DFT (PBEsol) predicts that tetragonal Cs2TcFCl5 in I4mm has a calculated energy band gap of 0.00 eV.
hybrid DFT (HSE06) predicts that a (0 1 0)-oriented monoclinic ordered In0.4Al0.6As surface in Cm (6.2-Å-thick slab) has a calculated energy band gap of 0.99 eV.
hybrid DFT (HSE06) gives monoclinic FrAu3Se2 in C2/m a calculated energy band gap of 2.87 eV.
HSE12s predicts that the (110) surface of TiRh5Ga4 in P4/mmm (4.2 Å film) has a calculated energy band gap of 0.00 eV.
hybrid DFT (HSE06) predicts that the (10-10) surface of CaLa2Te3 in P-3m1 (15.5 Å film) has a calculated energy band gap of 0.00 eV.
HISS predicts that rhombohedral KPrO2 in R-3m has a calculated energy band gap of 0.00 eV.
hybrid DFT (HSE06) gives a (0001)-oriented rhombohedral Ta5W2 surface in R-3m (6.5-Å-thick slab) a calculated energy band gap of 0.00 eV.
rMS-RPBEl gives a (1 0 1)-oriented tetragonal Mg2Pt surface in I4/mcm (6.3-Å-thick slab) a calculated energy band gap of 0.00 eV.